According to LAK, Bi2FeAlO6 in P4/mmm (remark: doubtful) has a maximum site-projected spin moment of 4.070 Bohr magnetons.
At the PBE level, H4MnO2BrCl in Cm (+0.5% uniaxial strain along [010]) shows a maximum site-projected spin moment of 4.117 Bohr magnetons.